DFT results

transition-state theory on r²SCAN+rVV10 run on amorphous HfO2 with 6.7 OH per 100 Å² of surface, reaction [C2H3O2]* + Ru(tmm)(CO)3 → [C2H3O2]Ru(tmm)(CO)2* + CO (Ru(tmm)(CO)3 = tricarbonyl(trimethylenemethane)ruthenium) at a full inhibitor layer of acetic acid (bound by AcOH + OH* → C2H3O2* + H2O; 6.7 per nm²), less one molecule per cell,, 1.19 nm² cell, gas at 10 Pa (remark: not checked against measurements; an unconfirmed saddle; one patch of a glass that a learned potential made; with estimated vibrations) finished: Ea(from adsorbed state, 250 °C) in the Arrhenius rate law = 1.77 eV, log10 of the attempt frequency for reaction from the adsorbed state in s⁻¹ at 250 °C = 13.2, log10[k(250 °C)/s⁻¹] for the adsorbed precursor state reacting = -3.8, log10(k_rev/s⁻¹) at 250 °C = 6.0, log10 of the fraction of impinging molecules that react at 250 °C = -17.5